Calculated properties

* glassy InGaZnO$_4$, In atom (neighbours O at 2.09, 2.12, 2.20 and 2.27 Å; H at 1.82 Å; nearest metal Zn at 3.02 Å; 1.82 Å from the defect) at interstitial H (charge -1; as H on metal; nearest metals In at 1.8 Å, In at 2.0 Å, Ga at 2.7 Å, Zn at 2.7 Å and Zn at 3.0 Å): HSE06 on r²SCAN geometries (remark: such values missed their lab check, which had only other elements; a learned potential made the glass; usually not the lowest form at this charge; includes a lasting rearrangement of the glass) ¹¹⁵In C_Q 252 MHz, electric-field-gradient (EFG) asymmetry η 0.41